First-principles data

We ran GGA-PBE on monoclinic AgCuS₂ (space group P2₁/c) (-2.4% equibiaxial strain in (001)) and found that its longest distance from Ag to its first shell of neighbours is 2.503 Å and its strain normal to the (001) plane is 2.661 %.
We ran GGA-PBE on Ag5CuSn2 (space group Pmm2) (-2% biaxial strain in the (100) plane) and found that its longest distance from Ag to its first shell of neighbours is 3.032 Å and its strain normal to the (100) plane is 2.393 %.
We ran GGA-PBEsol on orthorhombic Ag₃Cu₃Sn₂ (space group Amm2) (-1.6% equibiaxial strain in (001)) and found that its longest distance from Ag to its first shell of neighbours is 3.147 Å and its strain normal to the (001) plane is 2.195 %.
We ran GGA-PBEsol on orthorhombic Ag₆SnSb (space group Pmm2) and found that its longest distance from Ag to its first shell of neighbours is 3.093 Å.